{"formula": "a free-standing (101) film of 5 cation layers cut from tetragonal (P42/nmc) HfO2", "case": "indexed on a 3.6 × 3.6 × 5.2 Å cell, with 4 × (O replaced by 2 F) on each face per 45 Å² cell", "xc": "LDA on r2SCAN+rVV10 geometries", "remark": "not checked against measurements; the bare film is only metastable; it may have no barrier to the lower form; only metastable", "ΔE per O → 2 F exchange vs. the bare slab (HF in, H2O out, negative if favorable) [eV]": -1.782}